ZrPd2Al5 [No. 139] by r²SCAN → lattice constant a 4.098 Å, lattice constant c 15.03 Å, density 5.777 g/cm³, mean distance to the nearest neighbour 2.615 Å, shortest distance between two atoms 2.521 Å
LaYSb [No. 129] by r²SCAN → lattice constant a 4.618 Å, lattice constant c 8.846 Å, density 6.155 g/cm³, mean distance to the nearest neighbour 3.303 Å, mean distance from Sb to its 9 nearest neighbours 3.329 Å
CrWN2 [No. 8], Ni on the Cr site (NiCr), 1 in 8 by GGA-PBEsol → lattice constant a 4.931 Å, lattice constant b 2.874 Å, lattice constant c 5.504 Å, mean distance from the doped site to its 6 nearest neighbours 2.186 Å, change in volume per atom 0.390 %
Ta2AlC MAX phase [No. 194], Mn on the Ta site (MnTa), 1 in 16 by r²SCAN → lattice constant a 3.071 Å, lattice constant c 13.90 Å, mean distance from the doped site to its 3 nearest neighbours 2.143 Å, change in volume per atom -0.587 %
Li3MgAl4 [No. 115] by GGA-PBEsol → lattice constant a 4.541 Å, lattice constant c 6.470 Å
SrSnP2O8 [C2/m] by HSE → lattice constant a 8.157 Å, lattice constant b 5.254 Å, lattice constant c 7.564 Å
Cu5Se2O [No. 11], P on the Se site (PSe), 1 in 8 by GGA-PBEsol → lattice constant a 3.804 Å, lattice constant b 11.47 Å, lattice constant c 6.079 Å, mean distance from the doped site to its 6 nearest neighbours 2.328 Å, change in volume per atom -1.400 %
Zr3Pd4Ge2Si2 [No. 12] by r²SCAN → lattice constant a 7.912 Å, lattice constant b 13.31 Å, lattice constant c 4.003 Å
Ni2AuGa [No. 123], Pb on the Ga site (PbGa), 1 in 8 by r²SCAN → lattice constant a 3.852 Å, lattice constant c 3.567 Å, mean distance from the doped site to its 12 nearest neighbours 2.757 Å, change in volume per atom 2.413 %
Ba3GaO5 [No. 140] by r²SCAN → lattice constant a 7.224 Å, lattice constant c 11.85 Å
Fe2CoPt3Ni2 [No. 47], Ru on the Fe site (RuFe), 1 in 8 by r²SCAN → lattice constant a 3.644 Å, lattice constant b 3.810 Å, lattice constant c 7.491 Å, mean distance from the doped site to its 12 nearest neighbours 2.655 Å, change in volume per atom 0.651 %
SrAg2BiF8 [No. 2] by r²SCAN → lattice constant a 4.067 Å, lattice constant b 5.605 Å, lattice constant c 7.997 Å
Cr5MnRh6 [No. 65] by GGA-PBEsol (remark: not the ground state; doubtful) → lattice constant a 3.724 Å, lattice constant b 11.27 Å, lattice constant c 7.225 Å
AgLi2AsTe4 [No. 121] by GGA-PBEsol → lattice constant a 6.224 Å, lattice constant c 12.10 Å, density 5.010 g/cm³, mean distance to the nearest neighbour 2.636 Å, mean distance from Li to its 4 nearest neighbours 2.661 Å
LaZnSi [No. 187], Li on the Zn site (LiZn), 1 in 8 by r²SCAN → lattice constant a 4.232 Å, lattice constant c 4.389 Å, mean distance from the doped site to its 3 nearest neighbours 2.463 Å, change in volume per atom 0.282 %
In6Ga2As5Sb3 [No. 6], Si on the As site (SiAs) (site 3 of 5), 1 in 10 by r²SCAN → lattice constant a 8.708 Å, lattice constant b 4.320 Å, lattice constant c 12.44 Å, mean distance from the doped site to its 4 nearest neighbours 2.585 Å, change in volume per atom -0.535 %
GeSi3C3Sn [No. 5] by r²SCAN → lattice constant a 10.65 Å, lattice constant b 4.795 Å, lattice constant c 9.585 Å
Ga4AlP3As2 [R3m], In substituting for Ga (site 1 of 4), 1 in 16 by r²SCAN → lattice constant a 3.934 Å, lattice constant c 48.19 Å, mean distance from the doped site to its 4 nearest neighbours 2.540 Å, change in volume per atom 1.210 %
Fe2CoGaC [No. 10], B on the C site (BC), 1 in 6 by r²SCAN → lattice constant a 3.794 Å, lattice constant b 3.794 Å, lattice constant c 3.792 Å, mean distance from the doped site to its 6 nearest neighbours 1.932 Å, change in volume per atom 0.670 %
Zn7SeTe6 [No. 160] by r²SCAN → lattice constant a 4.282 Å, lattice constant c 73.31 Å
Al5As2Sb3 [No. 8] by r²SCAN → lattice constant a 7.302 Å, lattice constant b 21.19 Å, lattice constant c 4.224 Å
Fe3Si (triiron silicide) [No. 123] by GGA-PBEsol → lattice constant a 3.872 Å, lattice constant c 2.790 Å
Mo3VS6Se2 [P-6m2], Sb substituting for Mo (site 2 of 2), 1 in 9 by r²SCAN+rVV10 → lattice constant a 3.254 Å, lattice constant c 24.97 Å, mean distance from the doped site to its 6 nearest neighbours 2.576 Å, change in volume per atom 2.531 %
Au5Ag [No. 189] by r²SCAN → lattice constant a 5.005 Å, lattice constant c 4.845 Å, density 17.27 g/cm³, mean distance to the nearest neighbour 2.889 Å, shortest distance between two atoms 2.889 Å